DFT results

- Na2ScInI6 (R3): PET-OMat-S (machine-learned potential) isotropic shear modulus μ (Hill approximation) 5.01 GPa, E$_{Hill}$ 13.28 GPa, elastic stiffness constant C$_{11}$ 18.99 GPa, elastic stiffness constant C$_{12}$ 9.55 GPa, elastic stiffness constant C$_{13}$ 9.69 GPa, elastic stiffness constant C$_{33}$ 19.08 GPa
- Ti$_2$NbAl$_5$ (#25): MACE-MPA-0 (machine-learned potential) isotropic shear modulus μ (Hill approximation) 73.65 GPa, E$_{Hill}$ 187.1 GPa, isotropic Poisson ratio (VRH) 0.270, aggregate compressional wave velocity V$_P$ 7.483 km s⁻¹, transverse acoustic velocity v$_T$ in polycrystalline form 4.198 km s⁻¹, θ$_D$ from elastic constants 551.2 K
- Y$_2$In$_3$Al$_3$ (#47): HSE06 isotropic shear modulus μ (Hill approximation) 41.28 GPa, E$_{Hill}$ 102.5 GPa, isotropic Poisson ratio (VRH) 0.241, aggregate compressional wave velocity V$_P$ 4.591 km s⁻¹, transverse acoustic velocity v$_T$ in polycrystalline form 2.681 km s⁻¹, θ$_D$ from elastic constants 316.9 K
- InCdBiCl$_6$ (#149): PET-OMAD-S (machine-learned potential) isotropic shear modulus μ (Hill approximation) 5.09 GPa, E$_{Hill}$ 13.93 GPa, elastic stiffness constant C$_{11}$ 31.71 GPa, elastic stiffness constant C$_{12}$ 20.45 GPa, elastic stiffness constant C$_{13}$ 13.31 GPa, elastic stiffness constant C$_{33}$ 16.12 GPa
- MgCdSeTe (#160): PET-OMat-S (machine-learned potential) isotropic shear modulus μ (Hill approximation) 13.82 GPa, E$_{Hill}$ 37.02 GPa, elastic stiffness constant C$_{11}$ 61.69 GPa, elastic stiffness constant C$_{12}$ 29.53 GPa, elastic stiffness constant C$_{13}$ 24.85 GPa, elastic stiffness constant C$_{33}$ 63.45 GPa
- InGa$_3$Sb$_2$As$_2$ (#25): SevenNet-0 (machine-learned potential) isotropic shear modulus μ (Hill approximation) 17.89 GPa, E$_{Hill}$ 47.37 GPa, highest Gamma-point phonon wavenumber of the calculated cell 199.5 cm^-1, ΔH$_{mix}$ relative to InGa$_3$As$_4$ (Pmm2) and InGa$_3$Sb$_4$ (Pmm2) 12.58 meV per atom, isotropic Poisson ratio (VRH) 0.324, estimated Vickers hardness (empirical correlation) 2.702 GPa
- CsRbK$_2$Se$_2$ (#99): PET-MAD-S 1.6 (machine-learned potential) isotropic shear modulus μ (Hill approximation) 7.31 GPa, E$_{Hill}$ 18.90 GPa, elastic stiffness constant C$_{11}$ 28.21 GPa, elastic stiffness constant C$_{12}$ 3.61 GPa, elastic stiffness constant C$_{13}$ 12.01 GPa, elastic stiffness constant C$_{33}$ 26.36 GPa
- Ba$_4$SrTe$_5$ (#166): PET-OMat-S (machine-learned potential) isotropic shear modulus μ (Hill approximation) 16.74 GPa, E$_{Hill}$ 42.06 GPa, elastic stiffness constant C$_{11}$ 49.49 GPa, elastic stiffness constant C$_{12}$ 15.53 GPa, elastic stiffness constant C$_{13}$ 21.06 GPa, elastic stiffness constant C$_{33}$ 44.39 GPa
- LaScCu2O4 (P-3m1, no. 164): MACE-MPA-0+D3(BJ) (machine-learned potential) isotropic shear modulus μ (Hill approximation) 30.07 GPa, E$_{Hill}$ 83.13 GPa, elastic stiffness constant C$_{11}$ 149.8 GPa, elastic stiffness constant C$_{12}$ 75.64 GPa, elastic stiffness constant C$_{13}$ 95.55 GPa, elastic stiffness constant C$_{33}$ 282.8 GPa
- TiVN (#123): PET-OMat-S (machine-learned potential) isotropic shear modulus μ (Hill approximation) 88.51 GPa, E$_{Hill}$ 233.0 GPa, elastic stiffness constant C$_{11}$ 308.1 GPa, elastic stiffness constant C$_{12}$ 163.1 GPa, elastic stiffness constant C$_{13}$ 137.3 GPa, elastic stiffness constant C$_{33}$ 422.2 GPa
- HfCuRhIn (#216): SevenNet-0 (machine-learned potential) isotropic shear modulus μ (Hill approximation) 14.53 GPa, E$_{Hill}$ 42.31 GPa, elastic stiffness constant C$_{11}$ 160.5 GPa, elastic stiffness constant C$_{12}$ 157.7 GPa, elastic stiffness constant C$_{44}$ 41.82 GPa, isotropic Poisson ratio (VRH) 0.456
- titanium orthosilicate (TiSiO$_4$) (#216): PBEsol isotropic shear modulus μ (Hill approximation) 25.66 GPa, E$_{Hill}$ 71.69 GPa, elastic stiffness constant C$_{11}$ 138.6 GPa, elastic stiffness constant C$_{12}$ 104.6 GPa, elastic stiffness constant C$_{44}$ 33.86 GPa
- Ta$_2$V$_3$Ge (#166): MACE-MPA-0 (machine-learned potential) isotropic shear modulus μ (Hill approximation) 90.12 GPa, E$_{Hill}$ 232.5 GPa, elastic stiffness constant C$_{11}$ 289.0 GPa, elastic stiffness constant C$_{12}$ 132.7 GPa, elastic stiffness constant C$_{13}$ 120.2 GPa, elastic stiffness constant C$_{33}$ 336.6 GPa
- NaAlSe$_2$ (#166): MACE-MPA-0 (machine-learned potential) isotropic shear modulus μ (Hill approximation) 28.53 GPa, E$_{Hill}$ 71.48 GPa, elastic stiffness constant C$_{11}$ 102.3 GPa, elastic stiffness constant C$_{12}$ 33.64 GPa, elastic stiffness constant C$_{13}$ 20.78 GPa, elastic stiffness constant C$_{33}$ 83.31 GPa
- Cd$_5$ZnSe$_3$STe$_2$ (#8): PET-MAD-S 1.6+D3(BJ) (machine-learned potential) isotropic shear modulus μ (Hill approximation) 15.40 GPa, E$_{Hill}$ 41.82 GPa, highest Gamma-point phonon wavenumber of the calculated cell 263.7 cm^-1, ΔH$_{mix}$ relative to Cd$_5$ZnSe$_4$Te$_2$ (Cm) and Cd$_5$ZnS$_4$Te$_2$ (Cm) 1.218 meV per atom, isotropic Poisson ratio (VRH) 0.358, aggregate compressional wave velocity V$_P$ 3.539 km s⁻¹
- KAgSiF$_6$ (#149): PBEsol isotropic shear modulus μ (Hill approximation) 9.02 GPa, E$_{Hill}$ 24.23 GPa, elastic stiffness constant C$_{11}$ 59.04 GPa, elastic stiffness constant C$_{12}$ 44.68 GPa, elastic stiffness constant C$_{13}$ 12.45 GPa
- Ag2CdSnS2Se2 (Fmm2): PET-OMat-S (machine-learned potential) isotropic shear modulus μ (Hill approximation) 14.93 GPa, E$_{Hill}$ 40.45 GPa, isotropic Poisson ratio (VRH) 0.354, aggregate compressional wave velocity V$_P$ 3.585 km s⁻¹, transverse acoustic velocity v$_T$ in polycrystalline form 1.703 km s⁻¹, θ$_D$ from elastic constants 190.2 K
- Rb$_3$Na$_3$As$_2$ (#166): PBEsol isotropic shear modulus μ (Hill approximation) 5.13 GPa, E$_{Hill}$ 13.54 GPa, elastic stiffness constant C$_{11}$ 19.43 GPa, elastic stiffness constant C$_{12}$ 6.71 GPa, elastic stiffness constant C$_{13}$ 7.80 GPa, elastic stiffness constant C$_{33}$ 31.23 GPa
- Ba$_4$MgTe$_5$ (#166): PET-OMAD-S (machine-learned potential) isotropic shear modulus μ (Hill approximation) 16.11 GPa, E$_{Hill}$ 41.66 GPa, elastic stiffness constant C$_{11}$ 49.37 GPa, elastic stiffness constant C$_{12}$ 24.67 GPa, elastic stiffness constant C$_{13}$ 24.95 GPa, elastic stiffness constant C$_{33}$ 54.03 GPa
- WTaGeSi$_3$ (#38): PET-MAD-S 1.6 (machine-learned potential) isotropic shear modulus μ (Hill approximation) 144.6 GPa, E$_{Hill}$ 336.7 GPa, isotropic Poisson ratio (VRH) 0.164, aggregate compressional wave velocity V$_P$ 5.958 km s⁻¹, transverse acoustic velocity v$_T$ in polycrystalline form 3.777 km s⁻¹, θ$_D$ from elastic constants 510.2 K
- Cu$_2$CdSiS$_2$TeSe (#1): MACE-MPA-0 (machine-learned potential) isotropic shear modulus μ (Hill approximation) 21.13 GPa, E$_{Hill}$ 56.38 GPa, highest Gamma-point phonon wavenumber of the calculated cell 424.9 cm^-1, ΔH$_{mix}$ relative to Cu$_2$CdSiS$_2$Se$_2$ (C2) and Cu$_2$CdSiS$_2$Te$_2$ (C2) 5.882 meV per atom, isotropic Poisson ratio (VRH) 0.334, aggregate compressional wave velocity V$_P$ 4.152 km s⁻¹
- Rb$_2$KInIBr$_3$ (#6): PBEsol isotropic shear modulus μ (Hill approximation) 6.53 GPa, E$_{Hill}$ 17.10 GPa, highest Gamma-point phonon wavenumber of the calculated cell 125.3 cm^-1, ΔH$_{mix}$ relative to Rb$_2$KInBr$_4$ (P2/m) and Rb$_2$KInI$_4$ (P2/m) 7.948 meV per atom, isotropic Poisson ratio (VRH) 0.310, aggregate compressional wave velocity V$_P$ 2.546 km s⁻¹
- ScAl$_4$N$_5$ (#119): PET-MAD-S 1.6+D3(BJ) (machine-learned potential) isotropic shear modulus μ (Hill approximation) 92.87 GPa, E$_{Hill}$ 239.2 GPa, elastic stiffness constant C$_{11}$ 375.5 GPa, elastic stiffness constant C$_{12}$ 41.05 GPa, elastic stiffness constant C$_{13}$ 145.9 GPa, elastic stiffness constant C$_{33}$ 271.6 GPa
- AlBN2 (Pmc21): PBEsol isotropic shear modulus μ (Hill approximation) 168.1 GPa, E$_{Hill}$ 416.7 GPa, isotropic Poisson ratio (VRH) 0.240, estimated Vickers hardness (empirical correlation) 25.38 GPa, aggregate compressional wave velocity V$_P$ 12.03 km s⁻¹